{"formula": "Zn(NO3)2", "sg": "Pa-3", "xc": "DD-r2SCANH with spin-orbit coupling", "difference between the lowest direct and fundamental band gaps (E_dir − E_g) in DD-r2SCANH [eV]": 0.06}
{"formula": "Na2Ba3Po2F4", "sg": "I4/mmm", "xc": "HSE06", "theoretical band gap [eV]": 2.8}
{"formula": "YNi2P2", "sg": "I4/mmm", "xc": "r2SCAN", "solar absorptance α_s (flat surface) [%]": 48, "plasmonic figure of merit −ε′/ε″ at 633 nm": 0.00, "optical reflectance for 633 nm light [%]": 46, "633 nm reflectivity contrast between light polarizations [points]": 7, "second-highest principal plasma energy divided by the highest": 0.87, "daylight transmittance at a film thickness of 10 nm [%]": 32}
{"formula": "KLiBi2", "sg": "P4/mmm", "xc": "r2SCAN", "density ρ [g/cc]": 6.67, "E_hull (compound itself excluded from the hull) [meV atom⁻¹]": 98, "DOS(E_F) [per eV per atom]": 0.34}